* tungsten hafnium sulfide WHf$_{3}$S$_{8}$ [P$\bar{6}$m2]: rVV10 (remark: without LO-TO splitting) highest Γ-point phonon frequency 388 cm⁻¹